Computed values

AgAlS₂ (Pna2₁, no. 33), +1.5% uniaxial strain along [001] by PBEsol (remark: doubtful) → directionally averaged hole effective mass (harmonic mean) 0.735 m_e
Cs₂F₅In (P4/mmm, no. 123) by PBEsol → calculated Eg^dir 5.101 eV
Nb8Fe (I4/mmm) by PET-OMat-S (machine-learned potential) → lowest optical phonon frequency at Γ (imaginary shown as negative) 99.71 cm^-1
SrZrSe3 (Pnma), +0.5% uniaxial strain along [001] by PBEsol → calculated Eg^dir 0.286 eV
Nb₂PdSe₆ (C2/m, no. 12), -1.5% biaxial strain in the (100) plane by LDA (VWN) → average DOS within approximately ±0.2 eV of the Fermi level 0.230 states/eV per atom
BFe (P6̄m2, no. 187), -0.75% uniaxial strain along [1-100] by mBEEF → average DOS within approximately ±0.2 eV of the Fermi level 0.393 states/eV per atom, average band velocity magnitude at EF 3.983 10⁵ m/s, E(ε) − E(0) 0.588 meV per atom, uniaxial stress (tension positive) -3.071 GPa
BaMn₂NdO₆ (P4/mmm, no. 123) by OFR2 (remark: doubtful: the cell isn't fully relaxed) → volume 11.5 A^3/atom
GeIn₄S₁₀Si (P1, no. 1) by r2SCAN → electron band mass 0.34 m_e